With r²SCAN, we obtain for ZnS2 [Pa-3] a mean on-site force constant Φ<sub>ii</sub> of Zn of 58 N/m and a mean on-site force constant Φ<sub>ii</sub> of S of 158 N/m.
Calculations on AgZn2AlSe4 [I-42m] with r²SCAN yield an upper limit of the phonon spectrum of 384 cm^-1, a highest long-wavelength LO phonon frequency ω<sub>LO</sub> of 384 cm^-1, a ⟨ω<sub>ph</sub>⟩ of 162 cm^-1, a T<sub>D</sub> derived from the average phonon frequency of 311 K, a largest frequency gap in the phonon band structure of 116 cm^-1 and a phonon zero-point energy E<sub>ZP</sub> of 30.1 meV/atom.
Calculations on SrSeO<sub>4</sub> [P2<sub>1</sub>/c, no. 14] with r²SCAN yield a square root of the per-axis mean-square displacement (MSD) of Sr at 0 K of 0.042 Å, a square root of the per-axis mean-square displacement (MSD) of Se at 0 K of 0.037 Å and a square root of the per-axis mean-square displacement (MSD) of O at 0 K of 0.066 Å.
Calculations on Ga<sub>8</sub>SbAs<sub>7</sub> [F-43m, no. 216] with r²SCAN yield a F<sub>vib</sub> including zero-point energy at 50 K of 32 meV/atom, a F<sub>vib</sub> including zero-point energy at 100 K of 28 meV/atom, a F<sub>vib</sub> including zero-point energy at 200 K of 10 meV/atom, a F<sub>vib</sub> including zero-point energy at 298 K of -20 meV/atom, a F<sub>vib</sub> including zero-point energy at 600 K of -152 meV/atom and a F<sub>vib</sub> including zero-point energy at 1000 K of -387 meV/atom.
With HSE06 with spin–orbit coupling, we obtain for electrons in Hg2Cd2ZnTe5 [I-4m2] a thermoelectric power at 900 K and a carrier density of 1e+18 cm⁻³ of -286 uV/K and a thermoelectric power at 900 K and a carrier density of 1e+19 cm⁻³ of -136 uV/K.
With r²SCAN, we obtain for Ag<sub>2</sub>CdSiS<sub>4</sub> [I-42m, no. 121] (remark: signs depend on the cell's orientation) a d<sub>14</sub> of -17.1 pC/N and a d<sub>36</sub> of -10.5 pC/N.
With r²SCAN+rVV10, we obtain for Rb3CeAc2S6 [C2/m] a c<sub>v</sub> at 298 K of 0.274 kJ/(kg K).
Calculations on CB electrons in Cd(C<sub>2</sub>H<sub>6</sub>OS)<sub>2</sub>(SCN)<sub>2</sub> [P-1, no. 2] with HSE06 with spin–orbit coupling yield a peak τ-scaled power factor σS²/τ at 300 K of 10 ×10¹⁰ W/(m K² s), a peak τ-scaled power factor σS²/τ at 600 K of 16 ×10¹⁰ W/(m K² s) and a peak τ-scaled power factor σS²/τ at 900 K of 20 ×10¹⁰ W/(m K² s).
With r²SCAN, we obtain for wurtzstannite Cu<sub>2</sub>HgGeS<sub>4</sub> a square root of the per-axis mean-square displacement (MSD) of Cu at 298 K of 0.127 Å, a square root of the per-axis mean-square displacement (MSD) of Hg at 298 K of 0.141 Å, a square root of the per-axis mean-square displacement (MSD) of Ge at 298 K of 0.089 Å and a square root of the per-axis mean-square displacement (MSD) of S at 298 K of 0.099 Å.
With r²SCAN, we obtain for Zn2VN3 [Cmc21] a root-mean-square displacement of zinc atoms along a at 298 K of 0.079 Å, a square root of the b-axis mean-square displacement of Zn at 298 K of 0.078 Å, a r.m.s. amplitude of thermal vibration of Zn along the c-axis at T = 298 K of 0.082 Å, a root-mean-square displacement of vanadium atoms along a at 298 K of 0.060 Å, a square root of the b-axis mean-square displacement of V at 298 K of 0.058 Å and a r.m.s. amplitude of thermal vibration of V along the c-axis at T = 298 K of 0.061 Å.
Calculations on holes in Be3N2 [Ia-3] with HSE06 with spin–orbit coupling yield a thermoelectric power at 900 K and a carrier density of 1e+18 cm⁻³ of 774 uV/K, a thermoelectric power at 900 K and a carrier density of 1e+19 cm⁻³ of 576 uV/K, a thermoelectric power at 900 K and a carrier density of 1e+20 cm⁻³ of 378 uV/K and a thermoelectric power at 900 K and a carrier density of 1e+21 cm⁻³ of 187 uV/K.
Calculations on Ca<sub>2</sub>In<sub>2</sub>S<sub>5</sub> [P-3m1, no. 164] with r²SCAN with spin–orbit coupling (remark: The undoped crystal's own electrons and holes change the coefficient by 10 μV/K or more up to 10¹⁸ per cm³ at 900 K, and the second set's often at heavier doping and lower temperature too. Those values hang on the gap, and on giving electrons and holes the same relaxation time. r2SCAN usually makes a gap too narrow. HSE06 gives these bands a gap of 1.64 eV) yield an undoped Seebeck coefficient at 600 K of -670 uV/K and an undoped Seebeck coefficient at 900 K of -446 uV/K.